formula  space group  method  result  experiment
Ru3Sn2S2  R-3m  r2SCAN  largest spin moment within a sphere 0.43 μB  -
FeScO3  P63cm  r2SCAN+U  field gradient Vzz (Fe) -7.12 ×10²¹ V/m²; field gradient's asymmetry (Fe) 0.24  -
orthorhombic Zn6Ir5Mg  Immm  r2SCAN  mean Bader basin volume (Mg) 5.2 Å³; mean Bader basin volume (Ir) 19.1 Å³; mean Bader basin volume (Zn) 10.8 Å³  -
lonsdaleite Ge  -  r2SCAN  shear modulus 55.2 GPa; Young's modulus 132 GPa; Poisson ratio 0.19; density 5.28 g/cm³; hydrostatic bulk modulus 71.0 GPa; universal anisotropy index 0.21  Ge (Fd-3m): Young's modulus = 128 GPa, bulk modulus = 77.2 GPa (isothermal); Ge (diamond cubic, Fd-3m): shear modulus = 52 GPa (300 K, square root of c44(c11-c12)/2 from single-crystal constants); Ge (diamond, Fd-3m): Poisson's ratio = 0.27 (300 K); Ge (α, Fd-3m): density = 5.32 g/cm³
LaRhIr2Ga4  R-3m  r2SCAN  electrons per atom (filled shells, Ir 5d) 8.1; band centre from the Fermi level (filled shells, Ir 5d) -2.80 eV; electrons per atom (filled shells, Ga 4s) 1.0; band centre from the Fermi level (filled shells, Ga 4s) -7.17 eV; electrons per atom (filled shells, Ga 4p) 2.1; band centre from the Fermi level (filled shells, Ga 4p) -3.84 eV  -
orthorhombic Pb4LiRb3  Cmcm  r2SCAN  hole mass (along a) 0.11 m_e; hole mass (along c) 0.57 m_e; hole mass (along b) 12 m_e  -
rhombohedral Ca3LiSbO6  R-3c  r2SCAN shifted to the HSE06 gap  refractive index at 589 nm (across c) 1.84; refractive index at 589 nm (along c) 1.83  -
Mg3FeAl8Si10O36  C2  r2SCAN+U  distance to the next valence band of its spin 1.78 eV; distance to the valence top of the other spin 1.37 eV  -
monoclinic C9H11MnN9O2  C2/c  r2SCAN+rVV10  electrons per atom (filled shells, N 2p) 3.3; band centre from the valence band top (filled shells, N 2p) -5.47 eV; electrons per atom (filled shells, H 1s) 0.6; band centre from the valence band top (filled shells, H 1s) -6.44 eV  -
ZnInGaSn  F-43m  r2SCAN  plasma frequency 9.68 eV; rms Fermi velocity 14.0 ×10⁵ m/s; resistivity times mean free path 7.74 ×10⁻¹⁶ Ω m²  -
L12 In3Th  -  r2SCAN  nearest neighbours (Th–In) 3.34 Å  -
triclinic C6H8Cl2CuN4  P-1  r2SCAN+rVV10  electron density of states mass 7.7 m_e; effective density of conduction states at 300 K 5.4e+20 per cm³; distance to the next conduction band of its spin 0.00 eV; distance to the conduction bottom of the other spin 2.87 eV; hole mass 3.0 m_e; hole density of states mass 5.0 m_e  -
monoclinic Co2Sr2O5  Cm  r2SCAN+U  energy above hull 57 meV/atom; density 4.96 g/cm³  -
Fe2AuAl  P4mm  r2SCAN  interband ε2 (0.5 eV) 83; interband ε2 (0.75 eV) 49; interband ε2 (1 eV) 34; interband ε2 (1.25 eV) 22; interband ε2 (1.5 eV) 14; interband ε2 (2 eV) 17  -
rhombohedral PdNi3Mg3O8  R-3m  r2SCAN+U  formation energy -1.85 eV per atom  -
tetragonal Fe2Cu2La2Ba2O11  P4mm  HSE06  sizes of the largest moments within atomic spheres (Fe) 3.83 μB; sizes of the largest moments within atomic spheres (Cu) 0.91 μB; sizes of the largest moments within atomic spheres (O) 0.11 μB  -